DFT results

[DFT-HSE06] Ag₂HfO₆S (No. 225): theoretical density = 8.370 g/cm³, mean NN distance = 1.897 Å, length of lattice vector a = 7.456 Å, mean distance d_avg of the 6 nearest atoms from the S site = 1.660 Å
[DFT-HSE06] FeIO₆Rb (No. 149), P = 20 GPa: theoretical density = 5.464 g/cm³, mean NN distance = 1.910 Å, minimum first-shell distance around Fe = 1.833 Å, longest Fe bond length in the first coordination shell = 1.833 Å, ΔV/V = -20.57 %